Simulation summary

With r2SCAN+rVV10, harmonic, we obtain for Sc3SbTe2 (R-3m) (element: Te) an RMS displacement of Te along one axis at 298 K (r2SCAN+rVV10) of 0.085 Å. Calculations on NiAs-type ScTe (P63/mmc) with r2SCAN+rVV10, harmonic yield an RMS displacement of Te along one axis at 298 K (r2SCAN+rVV10) of 0.086 Å.